Computed values

surface reaction BH2N(CH3)2_ads → BHN(CH3)2_ads + H_ads on single-crystal Mo(110) / harmonic transition-state theory on optB88-vdW//rev-vdW-DF2 (remark: the same calculation in rev-vdW-DF2 missed its lab check on barriers) / log10(k_f/s⁻¹) at 200 °C 9.2 / log10(k_f/s⁻¹) at 300 °C 10.0 / log10(k_f/s⁻¹) at 400 °C 10.6 / log₁₀(k_−1/s⁻¹), reverse step, per site with θ = 1 for each reacting adsorbate, T = 300 °C 8.8 / log10 of the reactive uptake coefficient per gas-surface collision at T = 300 °C 0.0
reaction dmpd* → CH3C(CH)CHC(CH2)CH3* + H* on Ru(0001), dmpd: 2,4-dimethylpentadienyl / harmonic transition-state theory on optB88-vdW//rev-vdW-DF2 (remark: the same calculation in rev-vdW-DF2 missed its lab check on barriers) / log10(k_f/s⁻¹) at 200 °C 10.1 / log10(k_f/s⁻¹) at 300 °C 10.6 / log10(k_f/s⁻¹) at 400 °C 11.0 / log₁₀(k_−1/s⁻¹), reverse step, per site with θ = 1 for each reacting adsorbate, T = 300 °C 6.6
cyclo[CH(O)CHCHCHCHCH]* → C6H6* + O* on Ir(211) / harmonic transition-state theory on rev-vdW-DF2 (remark: this method missed its lab check on barriers) / log10(k_f/s⁻¹) at 200 °C 3.2 / log10(k_f/s⁻¹) at 300 °C 4.9 / log10(k_f/s⁻¹) at 400 °C 6.1 / log₁₀(k_−1/s⁻¹), reverse step, per site with θ = 1 for each reacting adsorbate, T = 300 °C -5.5
surface reaction CCHCHCCHCHCH2CO_ads → CCHCHCCHCHCHCO_ads + H_ads on single-crystal Rh(211) / harmonic transition-state theory on RPBE//rev-vdW-DF2 / log10(k_f/s⁻¹) at 200 °C 6.8 / log10(k_f/s⁻¹) at 300 °C 8.0 / log10(k_f/s⁻¹) at 400 °C 8.7 / log₁₀(k_−1/s⁻¹), reverse step, per site with θ = 1 for each reacting adsorbate, T = 300 °C 6.5